First-principles data

- La2BiN (P4/nmm): r²SCAN net moment 0.0 μB/atom
- CaAg10Al2 (Fmmm, orthorhombic): r²SCAN net moment 0.0 μB/atom
- BaMo(AsO4)2 (C2/m, monoclinic): r2SCAN+U net moment 0.0 μB/atom
- Hf3Al3N (Fd-3m): r²SCAN net moment 0.0 μB/atom
- Ca7TiSn4Se16 (C2/m, monoclinic): HSEsol (remark: the magnetic order is undecided) net moment 0.0 μB/atom
- SrNi2As2 (I4/mmm, tetragonal): r2SCAN+rVV10 net moment 0.0 μB/atom
- LiSrIn4 (Cmcm, orthorhombic): r2SCAN+rVV10 net moment 0.0 μB/atom
- brownmillerite Sr2ScGaO5: r2SCAN+rVV10 net moment 0.0 μB/atom